Task: estimate the r2SCAN+rVV10 result for Al2TeO6 (P42/mnm).
Answer: density 5.36 g/cm³, energy above competing phases -130 meV/atom and cohesive energy 5.46 eV/atom